DFT results

Within r²SCAN, Sr3Ta2O8 in R-3m, no. 166 (+2% strain applied along the [1-100] axis) is found to have a volume of 16 Å³ per atom. BeCd3S4 in I-42m, no. 121 was studied in CAM-B3LYP, where its computed smallest direct gap equals 5.387 eV.